Calculated properties

| formula | space group | system | theory | remark | result |
|---|---|---|---|---|---|
| α-Al$_2$O$_3$ | - | Fe in an interstitial position (Fe$_{\mathrm{i}}$) | r2SCAN with HSE06 band edges | a lower state may be missing; an unsure finite-size correction; such peaks were too low in GaN | vertical emission energy for radiative electron capture by the +3 state 4.92 eV |
| amorphous In-Ga-Zn-O (In:Ga:Zn = 2:2:1) | - | O atom (bonded to 3 In and 1 Zn; 3.04 Å from the defect) at interstitial H (charge -1; as H on metal; nearest metals In at 1.9 Å, In at 2.0 Å, Ga at 2.6 Å, Ga at 3.1 Å and In at 3.1 Å) | DFT-r2SCAN | not checked against measurements; a learned potential made the glass; usually not the lowest form at this charge; without the cell's charged background, about 0.2 eV higher per unit of positive charge; with the core hole its sign may differ | O 1s XPS binding energy shift (initial-state approximation) referenced to the mean of all O sites in the defect-free film -0.08 eV; initial-state O 1s core-level binding energy shift relative to the same atom in the defect-free structure -0.11 eV |
| low-density amorphous InGaZnO$_4$ (5.24 g/cm³) | - | Ga atom (bonded to 4 O at 1.83 to 1.87 Å), defect-free, quenched sample 4 | DFT-r2SCAN | such values missed their lab check; a learned potential made the glass | NQCC C_Q for Ga-71 11.7 MHz; η (EFG) 0.51 |
| wurtzite AlN | P63mc | Ru on Al's site, charge +1 | DFT-r2SCAN | - | avg. Bader charge (3 N sites, 1.9 Å from defect center) -1.92 e; atoms-in-molecules (AIM) charge of one nitrogen atom 2.1 Å from the defect's center -1.99 e; atoms-in-molecules (AIM) charge of one nitrogen atom 2.8 Å from the defect's center -2.36 e; avg. Bader charge (3 Al sites, 3.0 Å from defect center) 2.40 e; avg. Bader charge (7 Al sites, 3.2 Å from defect center) 2.40 e; atoms-in-molecules (AIM) charge of one aluminum atom 4.8 Å from the defect's center 2.40 e |
| decomposition of adsorbed CNH$_2$ to adsorbed NH$_2$ and adsorbed atomic carbon on the Ir(111) surface | - | - | harmonic transition-state theory on optB88-vdW//rev-vdW-DF2 | the same calculation in rev-vdW-DF2 missed its lab check on barriers | log10 k$_f$(200 °C) in s⁻¹ -6.3; log10 k$_f$(300 °C) in s⁻¹ -3.0; log10 k$_f$(400 °C) in s⁻¹ -0.7; common logarithm of the rate constant of the back reaction in s⁻¹ per site, at 300 °C and unit coverages 2.1 |
| AlCl(g) + e⁻ → Al⁻(g) + Cl(g) | - | - | r2SCAN-D4//ωB97X-D3(BJ) | not checked against measurements | thermodynamic threshold (T = 0 K) 4.56 eV |
| amorphous In-Zn oxide (In:Zn = 1:2) | - | O atom (bonded to 3 In and 1 Zn; 3.26 Å from the defect) at an O vacancy (charge +2; the missing O was bonded to 3 In and 1 Zn; nearest metals In at 2.3 Å, Zn at 2.5 Å, In at 2.7 Å, In at 3.2 Å and In at 3.3 Å) | HSE06 on r2SCAN geometries | such values missed their lab check; a learned potential made the glass | ¹⁷O QCC (C_Q) 1.92 MHz |
| gas-phase dissociation YH2(NH2)⁺ (rearranged) → YH2 + NH2⁺ | - | - | ωB97M-V//ωB97X-D3(BJ) | not checked against measurements | dissociation energy (T = 0 K) 8.59 eV |